With SevenNet-l3i5 (machine-learned potential), we obtain for a Ni substitutional on Cu (Ni_Cu) in V2CuAl in P4/mmm, tetragonal (1 in 8) an energy of substitution of -0.6 eV.
With rMS-RPBEl, we obtain for an I substitutional on Te (I_Te) (site 1 of 2) in Y4SnPTe2 in P2/m, monoclinic (1 in 8) an energy of substitution of 1.0 eV.
With SevenNet-0 (machine-learned potential), we obtain for a Li substitutional on Zn (Li_Zn) (next to 6 Cu, 2 Pd and 4 Zn) in PdCu5Zn6 in C2/m, monoclinic (1 in 18) an energy of substitution of -0.1 eV.
Calculations on Bi substituting for Cd (site 1 of 3) in Cd3ZnTe4 in Pm (1 in 12) with PET-OMat-S+D3(BJ) (machine-learned potential) yield an energy of substitution of 1.6 eV.